Calculated properties

Q: What does r2SCAN give for LaNiRhSn2 (P4/nmm)?
A: The DOS within ~0.2 eV of EF is 0.481 states/eV per atom.

Task: estimate the PBEsol result for a (110)-oriented surface of SrLa4Ag5 (P4/mmm) (10.7 Å thick film) (remark: doubtful: the cells may differ in a second way, such as a distortion that only some of them made, so their differences needn't come from the stated change).
Answer: surface energy σ 0.8 J/m^2

Q: What does HSE06 give for TlAsSe3 (P21) (remark: doubtful: it includes the strain energy of another functional's geometry)?
A: The formation enthalpy is -0.2 eV per atom.

Q: What does HSE06 give for Hf9Zr13Ta2N24 (P3) (distant dopant pair)?
A: The DOS within ~0.4 eV of EF is 0.222 states/eV per atom.

Q: What does optB88-vdW give for the point defect Sb_Sn in Pd5SnP (P4/mmm) (1 out of 4) (remark: doubtful: it includes the strain energy of another functional's geometry)?
A: The ΔE_sub is 0.5 eV.

Q: What does PET-OMat-S (machine-learned potential) give for Zr6CuGa2 (P-62m) (remark: doubtful: it relaxed to a cell whose proportions differ from the given one's by over 8%)?
A: The cell volume per atom is 20 A^3/atom.

Q: What does r2SCAN give for the point defect V_In^0 (site 3 of 3) in Ba2In4GeSn3 (P-4m2) (30-atom supercell, elemental reference states)?
A: The formation enthalpy is 0.8 eV.

Q: What does SG4 give for the point defect Al_Ga^0 (site 1 of 2) in InGa2Al5P8 (Pm) (32 atoms/cell)?
A: The calculated maximum gap around the Fermi energy is 1.443 eV and the calculated HOMO-LUMO gap is 1.443 eV.

Q: What does N12 give for Nb14WPt (Cmmm)?
A: The DOS within ~0.4 eV of EF is 1.080 states/eV per atom.

Q: What does r²SCAN+D3(BJ) give for Ta2Ge (I4/mcm)?
A: The cell volume per atom is 17 A^3/atom.

Q: What does r2SCAN give for Pb substituting for Fe in L10 NiFe (P4/mmm) (1 in 16)?
A: The ΔE_sub is 2.0 eV.

Task: estimate the r²SCAN+SOC result for a (10-10)-oriented surface of TiTa6Nb2 (P-3m1) (8.0 Å thick film).
Answer: DOS within ~0.2 eV of EF 1.352 states/eV per atom

Task: estimate the r2SCAN result for Ti4AgZn (P4/mmm).
Answer: cell volume per atom 17 A^3/atom

Task: estimate the r2SCAN result for the point defect F_i^0 in Cs2As3 (Fmmm) (supercell of 30 atoms, under cesium-rich conditions).
Answer: formation enthalpy -3.4 eV

Task: estimate the HSE06+D3 result for Ca6S2OCl6 (P-31m).
Answer: cell volume per atom 25 A^3/atom

Q: What does optPBE-vdW give for a (010)-oriented surface of Ni7Al3 (C2/m) (7.3 Å thick film) (remark: doubtful: it includes the strain energy of another functional's geometry)?
A: The surface energy σ is 2.2 J/m^2.